alpha-ZnP2O6 (space group C2/c), F on O's site, site 8f at 0.15 0.26 0.19 by r²SCAN with HSE06 band edges -> PL FWHM (300 K, hole capture, initial charge -1) 0.90 eV
aluminium nitride, Li on the Al site by DFT-HSE06 -> net spin magnetic moment ms at defect charge 0 2 μB, net spin magnetic moment ms at defect charge -1 1 μB, net spin magnetic moment ms at defect charge -2 0 μB
Lu3ScO6 (space group R-3), Zr on Lu's site by DD-RSH-CAM -> (2-/3-) charge transition level above the VBM 7.28 eV, (2-/3-) charge transition level below the CBM 0.03 eV
IrV3O9 (space group C2/c), Mo on the vanadium site, site 4e at 0 0.47 0.25 by r²SCAN with HSE06 band edges (remark: further charges may be stable) -> number of unpaired electrons in the +1 charge state 0.00, number of unpaired electrons in the 0 charge state 1
ordered Mg0.4Zn0.6Se0.2S0.8 (space group I-4m2), N on the Se site by DFT-HSE06 (remark: further charges may be stable) -> (0/-) charge transition level above the VBM 0.72 eV, (0/-) charge transition level below the CBM 2.81 eV
(20-1) Ca3Cu4Al2 surface (space group C2/m), Ca-terminated, with Ca and Cu beneath and, on the other side, Ca-terminated, with Cu beneath by DFT-r2SCAN -> average surface energy of the two slab faces 0.84 J/m^2, average tensile surface stress (τ11 + τ22)/2 0.6 N/m
(110) ZnGeAsP surface (space group I212121), ZnGeAs2-terminated, with ZnGeP2 beneath and, on the other side, ZnGeP2-terminated, with ZnGeAs2 beneath by DFT-r2SCAN -> average surface energy of the two slab faces 0.79 J/m^2, E_CBM − ESS (lowest unoccupied surface state) 0.59 eV, average tensile surface stress (τ11 + τ22)/2 0.7 N/m
La2Si3O9 (space group P63/m), (10-10) surface, ending in 2 O over 2 O and 2 La, from the bulk band edges by DFT-r2SCAN -> electron affinity (EA) 1.9 eV
gallium monophosphide, Te on the P site complexed with an interstitial H atom by DFT-HSE06 (remark: Te_P–H_i(+2) is lower with its parts further apart) -> E_bind (positive means attraction) for Te_{P}^• + H_{i}^• ⇌ (Te_{P}–H_{i})^•• -0.47 eV
AgInTe2 (space group I-42d), In vacancy by r²SCAN+rVV10 with HSE06 band edges (remark: further charges may be stable) -> no-phonon line energy for hole trapping by the defect in charge state -3 0.62 eV, relaxation energy E_rel (hole capture, initial charge -3) 0.04 eV, emission peak energy for radiative hole capture in charge state -3 0.58 eV, PL FWHM (300 K, hole capture, initial charge -3) 0.11 eV
(110) CuMnCrO4 surface (space group Imma), MnCrO2-terminated, with 2 O beneath, from the bulk band edges by DFT-HSE06 -> electron affinity (EA) 4.6 eV
CoC8O4F4·4H2O (space group P-1), (011) surface, ending in F over H, from the bulk band edges by r²SCAN+U+rVV10 -> valence band maximum below the vacuum level 6.5 eV
(110) LaYV2O8 surface (space group I-4m2), terminated by 2 O, with LaV beneath, from the bulk band edges by DFT-HSE06 -> valence band maximum below the vacuum level 8.2 eV
(213) BaCe2FeS5 surface (space group I4/mcm), BaFeS-terminated, with Ce beneath by DFT-r2SCAN -> E_vac − EF 3.4 eV
Tb2Ti2O5S2 (space group I4/mmm), S vacancy, in the growth that favours it most by r²SCAN with HSE06 band edges (remark: further charges may be stable) -> formation energy with the Fermi level at midgap -0.08 eV
BaYCuSe3 (space group Cmcm) by r²SCAN+rVV10 with HSE06 band edges -> Fermi-level limit for hole doping measured upward from the top of the valence band -0.50 eV, depth of the n-type pinning level below EC 0.45 eV
Rb5InPb8 (space group R-3m), (01-12) surface, ending in Rb (out of RbPb) over Pb (out of RbPb) and Rb by DFT-r2SCAN -> average surface stress (fxx + fyy)/2 (positive in tension) 0.2 N/m
lanthanum calcium oxoborate (space group Cm), N on the O site, site 4b at 0.32 0.27 0.95 by r²SCAN with HSE06 band edges -> ZPL of the conduction-band-to-defect transition (initial charge state 0) 3.54 eV, Franck-Condon shift dFC for capture of an electron by a center of charge 0 1.33 eV, average phonon energy ⟨ħω⟩ for electron trapping at a defect of charge 0 76 meV, Huang–Rhys factor S (lower bound, electron capture, q = 0) 17.4, classical activation energy for non-radiative electron capture by a centre of charge 0 0.92 eV, free-to-bound emission peak (radiative electron capture, initial q = 0) 2.21 eV
GaSe2 (space group P1), Br on the Se site, site 1a at 0.5 0.89 0.24, in the growth that favours it most by r²SCAN+rVV10 with HSE06 band edges -> formation energy in the +1 charge state with the Fermi level at the valence band maximum 0.61 eV, formation energy in the 0 charge state with the Fermi level at the valence band maximum 1.73 eV, formation energy in the -1 charge state with the Fermi level at the valence band maximum 2.46 eV
(112) CuAu-ordered copper indium disulfide surface, S-terminated, with CuIn beneath, from the bulk band edges by DFT-HSE06 -> electron affinity (EA) 4.7 eV [measured: CuInS2 (chalcopyrite, I-42d): electron affinity = 4.04 eV]
Mg2.625Sn0.375N2 (space group Ia-3), random alloy by DFT-r2SCAN -> mean atomic volume 13 A^3/atom
BaBiBS4 (space group C2/m), S monovacancy, site 4i at 0.34 0 0.95 by r²SCAN with HSE06 band edges -> (2+/0) charge transition level above the VBM 1.74 eV, (2+/0) charge transition level below the CBM 1.05 eV, (0/2-) charge transition level above the VBM 1.76 eV, (0/2-) charge transition level below the CBM 1.02 eV
copper selenophosphate (space group I-42m), Tm on the Cu site, site 2a at 0 0 0, in the growth that favours it most by r²SCAN with HSE06 band edges (remark: further charges may be stable) -> formation energy in the +2 charge state with the Fermi level at the valence band maximum 1.77 eV, formation energy in the +1 charge state with the Fermi level at the valence band maximum 2.33 eV, formation energy in the 0 charge state with the Fermi level at the valence band maximum 2.79 eV
Ba3LaRu2O9 (space group P63/mmc) by DFT-r2SCAN -> mean atomic volume 16 A^3/atom
Ca4SiN4 (space group P21/c), (001) surface, ending in Ca over N by DFT-r2SCAN -> surface relaxation Δz of the outer Ca atoms (relative to the slab center, outward positive) -0.20 Å
(20-1) MnV2Se4 surface (space group C2/m), Se-terminated, with VSe beneath, from the bulk band edges by DFT-HSE06 -> valence band maximum below the vacuum level 5.7 eV
(111) ScPd2Ga surface (space group Fm-3m), terminated by half a layer of Ga, with Pd beneath by DFT-r2SCAN -> E_vac − EF 4.6 eV
(011) Y3VO7 surface (space group C2221), O-terminated, with O, O and 3 O beneath, from the bulk band edges by DFT-HSE06 -> electron affinity (EA) 4.2 eV
HfMn6Sn6 (space group P6/mmm), dilute Al dopant by DFT-r2SCAN (remark: it replaces Sn) -> dissolution energy at saturation 0.20 eV, solute relaxation volume -6.1 Å³ per solute atom
(110) Ca3Al2P4 surface (space group C2/c), AlP-terminated, with Ca beneath, from the bulk band edges by DFT-r2SCAN -> valence band maximum below the vacuum level 4.1 eV
ordered CdTe0.75Se0.25 (space group Pmm2), neutral Se monovacancy, Se-rich by r²SCAN+rVV10 -> formation energy before geometry optimization 3.89 eV, net moment change 0.0 μB
(010) ScPtGa2 surface (space group Cmcm), Pt-terminated, with 2 Ga beneath by DFT-r2SCAN -> surface energy γ 1.4 J/m^2